Crystal & Case & Method & Smallest distance between an ruthenium atom and any iridium atom [Å] & Bader partial charge on the Ru solute [e] & Change in grain boundary normal expansion with respect to the clean boundary [Å] \\
\hline
Ru at the symmetric Σ9 (221)[1-10] tilt GB in Ir (fcc) & substitutional at Ir site, 2.25 solute atoms/nm² & r2SCAN meta-GGA & 2.66 & 0.41 & -0.01 \\